Ca2TiGeO6 (#146) | GGA-PBE | theoretical E_gap 3.14 eV